Computed values

* amorphous In-Ga oxide (In:Ga = 1:1), In atom (neighbours O at 2.04, 2.07, 2.08 and 2.10 Å; nearest metal Ga at 3.14 Å; 2.22 Å from the defect) at an O vacancy (charge +2; the missing O was bonded to 2 In and 1 Ga; nearest metals In at 2.2 Å, In at 2.4 Å, Ga at 2.8 Å, Ga at 3.1 Å and Ga at 3.4 Å): r2SCAN (remark: not checked against measurements; a learned potential made the glass; includes a lasting rearrangement of the glass; without the cell's charged background, about 0.2 eV higher per unit of positive charge; with the core hole its sign may differ) In 1s BE shift (initial state only) vs. mean In BE of the defect-free film 0.71 eV, change in the atom's initial-state In 1s binding energy on introducing the defect 0.85 eV
* amorphous oxide with a metal composition of In:Ga:Zn = 3:2:1, In atom (neighbours O at 2.03, 2.07, 2.09, 2.23 and 2.27 Å; nearest metal Zn at 3.08 Å), sample 2, generated by quenching, no defect introduced: r2SCAN (remark: not checked against measurements; a learned potential made the glass) In 1s BE shift (initial state only) vs. mean In BE of the defect-free film -0.12 eV